With transition-state theory on rev-vdW-DF2//r2SCAN+rVV10, we obtain for the reaction Hf(NMe2)4 → HfC8H24N4(H)* (in which the surface's O-H bond parts, with what it took from the surface in brackets; Hf(NMe2)4 = tetrakis(dimethylamido)hafnium) at a full inhibitor layer of butyl(dimethylamino)dimethylsilane (bound by SiMe2(nBu)(NMe2) + H* → SiC6H15* + C2H7N; 2.5 per nm²), less one molecule per cell, on amorphous HfO2 with 6.7 OH per nm² (1.19 nm² cell, gas at 10 Pa) (remark: not checked against measurements; one patch of a glass that a learned potential made; the product can fall back, so it assumes a further step that takes 1 s; with estimated vibrations) a log10(net TOF / s⁻¹) at 150 °C, without competing reactions of -7.0, a log10(net TOF / s⁻¹) at 250 °C, without competing reactions of -9.6 and a log10(net TOF / s⁻¹) at 350 °C, without competing reactions of -11.4.
With transition-state theory on r2SCAN+rVV10, we obtain for the reaction [C4H7O2]* + MoO2Cl2 → Cl* + [C4H7O2]MoO2Cl* at a full inhibitor layer of butanoic acid (bound by nPrCOOH → C4H7O2* + ½ H2; 5.6 per nm²), less one molecule per cell, on bare TiN(100) (1.78 nm² cell, gas at 10 Pa) (remark: not checked against measurements; from a constrained structure, not a true saddle; in the adsorbed product the ligand only bridges to the surface; no saddle was found; the adsorbed precursor is ionized, so this holds only at about one per cell; the product can fall back, so it assumes a further step that takes 1 s; with estimated vibrations) a log10(net TOF / s⁻¹) at 250 °C, without competing reactions of 4.2, a log10(net TOF / s⁻¹) at 400 °C, without competing reactions of 0.8 and a log10(net TOF / s⁻¹) at 550 °C, without competing reactions of -2.1.